Simulation summary

Sc2ZnB6 in No. 55 | r²SCAN | Drude plasma frequency: 3.64 eV | rms band velocity at the Fermi level: 5.10 ×10⁵ m/s | interconnect figure of merit ρλ: 20.5 ×10⁻¹⁶ Ω m² | smallest principal plasma frequency: 2.34 eV | maximum plasma frequency: 5.37 eV | electrical resistivity times electron mean free path (ρ·λ) for transport along the best axis: 10.4 ×10⁻¹⁶ Ω m²
LaCuZn2 in No. 216 | r²SCAN | La 5d projected DOS at the Fermi level (states/eV per La atom): 0.70 | La 4f projected DOS at the Fermi level (states/eV per La atom): 0.083 | Cu 3d projected DOS at the Fermi level (states/eV per Cu atom): 0.073 | Zn 3d projected DOS at the Fermi level (states/eV per Zn atom): 0.006
FeAlO4 in No. 109 | r²SCAN+U | ρ × λ (worst axis): 125 ×10⁻¹⁶ Ω m²
Zn(OH)2 in P212121 | r²SCAN | linear pressure coefficient of E_g: 25.0 meV/GPa | computed band gap volume deformation potential: -1.13 eV | computed derivative of the smallest direct gap with respect to ln V: -1.13 eV | modulus of hydrostatic compression: 45.3 GPa